DFT results

Q: What does GFN1-xTB (tight binding) give for a sheet of ordered Mo$_{0.75}$W$_{0.25}$SSe (remark: doubtful: the cell and its end members may not have kept one structure)?
A: The alloy formation energy referenced to the corresponding WSSe and MoSSe sheets is -2.337 meV/atom.

Task: estimate the PET-OMat-S+D3(BJ) (machine-learned potential) result for a sheet of ordered Mo$_{0.5}$W$_{0.5}$SSe (remark: doubtful: the cell and its end members may not have kept one structure).
Answer: alloy formation energy referenced to the corresponding WSSe and MoSSe sheets 0.140 meV/atom

Task: estimate the HSEsol result for a sheet of Mo$_{2}$WS$_{3}$Se$_{3}$ (remark: doubtful: it includes the strain energy of another functional's geometry).
Answer: alloy formation energy referenced to the corresponding WSSe and MoSSe sheets -1.939 meV/atom

Task: estimate the PBE result for a sheet of ordered Mo$_{0.25}$W$_{0.75}$SSe (remark: doubtful: it includes the strain energy of another functional's geometry).
Answer: alloy formation energy referenced to the corresponding WSSe and MoSSe sheets -1.688 meV/atom